Task: estimate the PET-OMAD-S (machine-learned potential) result for NbMoN2 in P-6m2.
Answer: lowest optical phonon at the zone centre (negative if imaginary) 128.7 cm⁻¹

Q: What does rigid-ion Morse (force field) give for TiGeO4 in Cmmm?
A: The lowest optical phonon at the zone centre (negative if imaginary) is 223.7 cm⁻¹.

Task: estimate the PBE result for Sr2SnTiO6 in Pmm2.
Answer: lowest optical phonon at the zone centre (negative if imaginary) -156.6 cm⁻¹

Task: estimate the PET-OMat-S (machine-learned potential) result for CaBi2Pb in P4/mmm.
Answer: lowest optical phonon at the zone centre (negative if imaginary) 47.19 cm⁻¹

Q: What does PET-OMat-S (machine-learned potential) give for VNbCN in P3m1?
A: The lowest optical phonon at the zone centre (negative if imaginary) is 185.8 cm⁻¹.

Task: estimate the SevenNet-0 (machine-learned potential) result for YSc2Al2N5 in Immm.
Answer: lowest optical phonon at the zone centre (negative if imaginary) -231.3 cm⁻¹

Task: estimate the PBEsol result for Pd3Cu in I4/mmm.
Answer: lowest optical phonon at the zone centre (negative if imaginary) 129.3 cm⁻¹

Task: estimate the PBEsol result for Ruddlesden-Popper strontium orthotitanate (-1.5% biaxial strain parallel to (100)).
Answer: lowest optical phonon at the zone centre (negative if imaginary) 103.9 cm⁻¹

Task: estimate the PBE result for wurtzite zinc oxide in P63mc (at 20 gigapascals).
Answer: lowest optical phonon at the zone centre (negative if imaginary) 67.42 cm⁻¹

Q: What does PET-OMat-S (machine-learned potential) give for a two-dimensional crystal of niobium disulfide (NbS2) (at the lattice parameters of VS2)?
A: The lowest optical phonon at the zone centre (negative if imaginary) is 227.9 cm⁻¹.

Q: What does MACE-MPA-0 (machine-learned potential) give for In2AlPSb2 in P3m1?
A: The lowest optical phonon at the zone centre (negative if imaginary) is 35.32 cm⁻¹.

Task: estimate the CHGNet 0.3.0 (machine-learned potential) result for CSi3 in R3m.
Answer: lowest optical phonon at the zone centre (negative if imaginary) 118.0 cm⁻¹